Simulation summary

| compound | symmetry | case | functional | remark | formation energy from the elements [eV atom⁻¹] |
|---|---|---|---|---|---|
| C₆H₉BF₃NO | P2₁/c, no. 14 | - | SevenNet-l3i5+D3(BJ) (machine-learned potential) | - | -0.79 |
| VTeS | P2/m, no. 10 | in the ferromagnetic phase | r²SCAN+D3(BJ) | - | -0.76 |
| Nb₂TiSiC₄ | P3m1, no. 156 | - | RPA@r²SCAN | - | 0.01 |
| Ga8P3Sb5 | P3m1 | - | r2SCAN meta-GGA | - | -0.25 |
| Ca₄Zn₂As₂BiSb | Cm, no. 8 | - | mBEEF | doubtful: it includes the strain energy of another functional's geometry | -0.91 |
| BeAu₂SiTeSe₃ | P1, no. 1 | - | r2SCAN meta-GGA | doubtful: it includes the strain energy of another functional's geometry | -0.27 |
| PdPtIn3 | P2/m | - | GGA-PBEsol | - | -0.49 |
| ZnCd₅O₆ | P31m, no. 157 | - | HSE06 hybrid DFT | doubtful: it includes the strain energy of another functional's geometry | -1.10 |
| magnesium indium oxide | Cmce, no. 64 | - | GGA-PBEsol | - | -1.85 |
| Rb₃NaAu₂Bi₂ | Pm, no. 6 | - | r²SCAN+D3(BJ) | doubtful: it includes the strain energy of another functional's geometry | -0.46 |
| Ca₅Cd | C2/m, no. 12 | - | HSE06 hybrid DFT | doubtful: it relaxed to a cell whose proportions differ from the given one's by over 8% | -0.09 |
| MgHf3Pt2 | P4/mmm | - | MS-PBEl | - | -0.64 |
| Cd₂NF | I4₁/amd, no. 141 | - | GGA-PBEsol | - | -0.52 |
| Ba₂Zn₂PSbO | Cm, no. 8 | - | HSE06 hybrid DFT | - | -1.24 |
| Pb2CdSnTe4 | P-1 | - | DFT-LDA | doubtful: it includes the strain energy of another functional's geometry | -0.29 |
| Sr4PbS5 | I4/m | - | DFT-LDA | doubtful: it includes the strain energy of another functional's geometry | -2.11 |